DFT results

Zn_5 cluster adsorbed on Ir(111), most favorable adsorption geometry found, cluster unreacted with the surface | r²SCAN+rVV10 (remark: this method missed its lab check; a larger cell may hold a lower, longer shape) | energy cost of splitting off one atom as an isolated adatom 0.36 eV